Q: What does hybrid DFT (HSE06) give for a sheet of indium(III) chloride (InCl<sub>3</sub>)?
A: The calculated lowest direct bandgap is 5.434 eV.

Q: What does DFT-PBEsol give for pentacopper silicide (Cu<sub>5</sub>Si) (C2/m)?
A: The atomic volume is 11.5 Å³/atom.

Task: estimate the r2SCAN+D3(BJ) result for Cu4 S1 Sb4 Se3 Te4 (Pm) (-2% (001) biaxial strain).
Answer: longest Te–neighbour distance in the first coordination sphere 2.612 Å and lattice strain Δd/d<sub>0</sub> of the (001) planes 1.675 %

Task: estimate the DFT-PBEsol result for C4 Nb1 Si3 (Amm2) (P = 6 GPa).
Answer: density of states within about 0.2 eV of the Fermi energy 0.278 states/eV per atom

Q: What does DFT-PBEsol give for C1 Ga1 Re2 (P6<sub>3</sub>/mmc) (P = 2.5 GPa)?
A: The atomic volume is 12.2 Å³/atom.

Q: What does r2SCAN+rVV10 give for S3 Te5 W4 (Cm)?
A: The atomic volume is 23.0 Å³/atom.

Q: What does MVS give for Re3 Ta1 Ti1 (Fmm2) (P = 5 GPa)?
A: The density of states within about 0.2 eV of the Fermi energy is 0.497 states/eV per atom.

Task: estimate the DFT (LDA) result for NbMnC (P-62m) (on the lattice of HfMnC).
Answer: calculated bandgap 0.00 eV

Task: estimate the GW (G0W0 from r2SCAN) result for monoclinic AgCNS (+6.75% shear deformation between [100] and [010]).
Answer: calculated lowest direct bandgap 4.087 eV

Q: What does BEEF-vdW give for La1 Ni7 O12 (Im-3) (P = 9 GPa)?
A: The density of states within about 0.4 eV of the Fermi energy is 0.571 states/eV per atom, the electron spin polarization in an energy window around E<sub>F</sub> is -24.22 % and the maximum site-projected spin moment is 0.540 μ_B.

Task: estimate the hybrid DFT (HSE06) result for Pd1 Pt1 Sb2 Tm2 (P-4m2).
Answer: maximum site-projected spin moment 2.007 μ_B

Task: estimate the DFT-PBE result for As3 Co2 Sr2 (C2/m).
Answer: maximum site-projected spin moment 0.060 μ_B

Q: What does DFT (LDA) give for magnesium metagermanate (MgGeO<sub>3</sub>) (P4mm) (remark: doubtful)?
A: The harmonic mean of the directional hole effective masses is 1.152 m0.

Q: What does DFT (r2SCAN) give for C<sub>8</sub>H<sub>7</sub>PO<sub>2</sub> (P2<sub>1</sub>)?
A: The effective mass of electrons is 4.57 m0.

Q: What does optB88-vdW give for Ca1 Cl6 Cs1 Sb1 (P312)?
A: The atomic volume is 35.1 Å³/atom.

Task: estimate the DFT (r2SCAN) result for Au1 Te2 Y1 (P-3m1) (remark: doubtful: the cell is unstable against strain in DFT).
Answer: stiffness matrix element C11 82.51 GPa, stiffness matrix element C12 43.28 GPa, stiffness matrix element C13 47.08 GPa, stiffness matrix element C33 101.3 GPa and stiffness matrix element C44 -8.55 GPa